r2SCAN+rVV10 predicts that melt-quenched amorphous Si₀.₈₄B₀.₁₆O₀.₃₆N₁.₀₄ (remark: a learned potential made the glass) has a harmonic heat capacity (100 K) of 0.180 J/(g K), a harmonic heat capacity (150 K) of 0.333 J/(g K), a harmonic heat capacity (200 K) of 0.476 J/(g K), a harmonic heat capacity (250 K) of 0.602 J/(g K), a harmonic heat capacity (300 K) of 0.711 J/(g K) and a harmonic heat capacity (400 K) of 0.879 J/(g K). r2SCAN+rVV10 predicts that melt-quenched amorphous (SiO₂)₀.₇₅(Al₂O₃)₀.₁₉(CaO)₀.₀₆ (remark: a learned potential made the glass) has a harmonic heat capacity (500 K) of 0.974 J/(g K) and a harmonic heat capacity (600 K) of 1.04 J/(g K). r2SCAN+rVV10 gives melt-quenched amorphous Si₀.₅₁La₀.₃Zr₀.₁₉O₁.₀₂N₀.₅₅ (remark: a learned potential made the glass) a harmonic heat capacity (500 K) of 0.556 J/(g K) and a harmonic heat capacity (600 K) of 0.582 J/(g K). r2SCAN+rVV10 gives melt-quenched amorphous (SiO₂)₀.₆₆₇(B₂O₃)₀.₂₉₃(P₂O₅)₀.₀₄ (remark: a learned potential made the glass) a harmonic heat capacity (500 K) of 1.05 J/(g K) and a harmonic heat capacity (600 K) of 1.13 J/(g K). DFT (r2SCAN) predicts that melt-quenched amorphous W₇₉N₂₁ (at.%) (remark: a learned potential made the glass; some cells are partly ordered) has a harmonic heat capacity (500 K) of 0.160 J/(g K) and a harmonic heat capacity (600 K) of 0.162 J/(g K). r2SCAN+rVV10 gives melt-quenched amorphous Si₂₅Te₄₀Se₃₅ (at.%) (remark: a learned potential made the glass) a harmonic heat capacity (100 K) of 0.189 J/(g K), a harmonic heat capacity (150 K) of 0.224 J/(g K), a harmonic heat capacity (200 K) of 0.246 J/(g K), a harmonic heat capacity (250 K) of 0.259 J/(g K), a harmonic heat capacity (300 K) of 0.267 J/(g K) and a harmonic heat capacity (400 K) of 0.277 J/(g K). r2SCAN+rVV10 gives melt-quenched amorphous In₂₀Ge₃₇Se₄₃ (at.%) (remark: a learned potential made the glass) a harmonic heat capacity (500 K) of 0.293 J/(g K) and a harmonic heat capacity (600 K) of 0.294 J/(g K). r2SCAN+rVV10 predicts that amorphous Si89H11 at 2.263 g/cm³ (remark: a learned potential made the glass) has a harmonic heat capacity (100 K) of 0.299 J/(g K), a harmonic heat capacity (150 K) of 0.467 J/(g K), a harmonic heat capacity (200 K) of 0.596 J/(g K), a harmonic heat capacity (250 K) of 0.688 J/(g K), a harmonic heat capacity (300 K) of 0.752 J/(g K) and a harmonic heat capacity (400 K) of 0.831 J/(g K). r2SCAN+rVV10 predicts that amorphous Hf33Al29La25Zr13 oxide (remark: a learned potential made the glass) has a harmonic heat capacity (100 K) of 0.151 J/(g K), a harmonic heat capacity (150 K) of 0.226 J/(g K), a harmonic heat capacity (200 K) of 0.285 J/(g K), a harmonic heat capacity (250 K) of 0.329 J/(g K), a harmonic heat capacity (300 K) of 0.362 J/(g K) and a harmonic heat capacity (400 K) of 0.405 J/(g K). DFT (r2SCAN) predicts that a-Ni₄₄Ti₂₇Al₁₉P₁₀ (at.%) (remark: a learned potential made the glass; some cells are partly ordered) has a harmonic heat capacity (500 K) of 0.510 J/(g K) and a harmonic heat capacity (600 K) of 0.516 J/(g K). r2SCAN+rVV10 predicts that melt-quenched amorphous C₅₅B₄₀H₅ (ρ = 2.944 g/cm³) (remark: a learned potential made the glass; the glass is under strong stress) has a harmonic heat capacity (100 K) of 0.0949 J/(g K), a harmonic heat capacity (150 K) of 0.249 J/(g K), a harmonic heat capacity (200 K) of 0.441 J/(g K), a harmonic heat capacity (250 K) of 0.644 J/(g K), a harmonic heat capacity (300 K) of 0.841 J/(g K) and a harmonic heat capacity (400 K) of 1.18 J/(g K). r2SCAN+rVV10 predicts that melt-quenched amorphous (SiO₂)₀.₈₅₇(K₂O)₀.₁₄₃ (remark: a learned potential made the glass; the cells have voids) has a harmonic heat capacity (100 K) of 0.310 J/(g K), a harmonic heat capacity (150 K) of 0.448 J/(g K), a harmonic heat capacity (200 K) of 0.560 J/(g K), a harmonic heat capacity (250 K) of 0.653 J/(g K), a harmonic heat capacity (300 K) of 0.731 J/(g K) and a harmonic heat capacity (400 K) of 0.849 J/(g K). r2SCAN+rVV10 gives melt-quenched amorphous (ZnO)₀.₆₄₆(Al₂O₃)₀.₂₂₂(Ga₂O₃)₀.₀₄₄(MgO)₀.₀₈₉ (remark: a learned potential made the glass) a harmonic heat capacity (500 K) of 0.705 J/(g K) and a harmonic heat capacity (600 K) of 0.731 J/(g K). r2SCAN+rVV10 predicts that melt-quenched amorphous Si₀.₆₁Ca₀.₁₅Mg₀.₁₃B₀.₁₁O₀.₇₅N₀.₆₁ (remark: a learned potential made the glass) has a harmonic heat capacity (100 K) of 0.246 J/(g K), a harmonic heat capacity (150 K) of 0.406 J/(g K), a harmonic heat capacity (200 K) of 0.541 J/(g K), a harmonic heat capacity (250 K) of 0.654 J/(g K), a harmonic heat capacity (300 K) of 0.747 J/(g K) and a harmonic heat capacity (400 K) of 0.885 J/(g K). r2SCAN+rVV10 gives melt-quenched amorphous Ta₂O₅–Nb₂O₅ (86 mol% Ta₂O₅, 14 mol% Nb₂O₅) (remark: a learned potential made the glass) a harmonic heat capacity (500 K) of 0.368 J/(g K) and a harmonic heat capacity (600 K) of 0.381 J/(g K). DFT (r2SCAN) predicts that a-Fe₆₈W₁₂Hf₁₁P₉ (at.%) (remark: a learned potential made the glass) has a harmonic heat capacity (100 K) of 0.175 J/(g K), a harmonic heat capacity (150 K) of 0.228 J/(g K), a harmonic heat capacity (200 K) of 0.254 J/(g K), a harmonic heat capacity (250 K) of 0.269 J/(g K), a harmonic heat capacity (300 K) of 0.277 J/(g K) and a harmonic heat capacity (400 K) of 0.287 J/(g K).